orthorhombic BaSrPdAg (Amm2) by r²SCAN → electronic density of states near the Fermi level (within about 0.2 eV) 0.481 states/eV per atom, average Fermi velocity 5.092 10⁵ m/s, directionally averaged bare plasma frequency 3.545 eV, (ρλ)_avg over directions 23.85 10⁻¹⁶ Ω m²
orthorhombic NbTaV (Imma) by HSE06 → electronic density of states near the Fermi level (within about 0.2 eV) 0.877 states/eV per atom
Nb2C (P-3m1) by MS1 → electronic density of states near the Fermi level (within about 0.2 eV) 0.371 states/eV per atom, average Fermi velocity 3.192 10⁵ m/s
orthorhombic Ca2Rh3 (Immm) by WC → electronic density of states near the Fermi level (within about 0.2 eV) 1.207 states/eV per atom, spin polarization ratio near the Fermi energy -12.56 %, maximum site-projected spin moment 0.249 μB